Simulation summary

With GGA-PBEsol, we obtain for CrV<sub>2</sub>NbN<sub>4</sub> (C2/m, #12) an average distance from the V site to its 6 nearest neighbors of 2.065 angstrom.
With r²SCAN, we obtain for Fe3IrSi4 (R3) a V/N of 11.6 Å³/atom.
With v2-sregTM, we obtain for SrAuAs (P-6m2, #187) (+0.8% biaxial strain parallel to (0001)) a density of states within about 0.2 eV of the Fermi energy of 0.079 states/eV per atom.
With r²SCAN, we obtain for Ba<sub>2</sub>TaPt<sub>4</sub>Si<sub>3</sub> (P-4m2, #115) a V/N of 20.1 Å³/atom.